Simulation summary

- Pca2_1 ZrO2 (101) slab in vacuum (8 cation layers), polarization axis c, +1.5% applied biaxial strain, adsorbate-free: r2SCAN+rVV10 (remark: not checked against measurements; it may have no barrier to the lower form; only metastable) effective coordination number in cation layer 7 (counted from the polarization's positive face) 5.8, effective coordination number in cation layer 8 (counted from the polarization's positive face) 5.0
- a free-standing (010) film of 12 cation layers cut from monoclinic (P21/c) Hf0.5Zr0.5O2, Hf and Zr in alternate planes, bare: r2SCAN+rVV10 (remark: not checked against measurements) effective coordination number in cation layer 7 (counted from the face with the higher vacuum level) 6.7, effective coordination number in cation layer 8 (counted from the face with the higher vacuum level) 6.7, effective coordination number in cation layer 9 (counted from the face with the higher vacuum level) 6.8, effective coordination number in cation layer 10 (counted from the face with the higher vacuum level) 6.6, effective coordination number in cation layer 11 (counted from the face with the higher vacuum level) 6.5, effective coordination number in cation layer 12 (counted from the face with the higher vacuum level) 5.3
- Pca2_1 HfO2 (101) slab in vacuum (8 cation layers), polar c axis, 1×2 supercell, 3 F⁻ adsorbed on the positive surface and as many O replaced by F on the negative surface per 73 Å² cell: r2SCAN+rVV10 (remark: not checked against measurements) effective coordination number in cation layer 7 (counted from the polarization's positive face) 6.4, effective coordination number in cation layer 8 (counted from the polarization's positive face) 5.0